Simulation summary

Task: estimate the DFT (PBEsol) result for the (010) surface of Hg2Zn3S4Se (Imm2) (4.0 Å film).
Answer: theoretical band gap 1.53 eV

Task: estimate the DFT-LDA result for the LaRhGe$_{3}$ (100) surface (I4mm, No. 107) (4.4 Å film) (remark: doubtful: it includes the strain energy of another functional's geometry).
Answer: surface energy 1.29 J/m2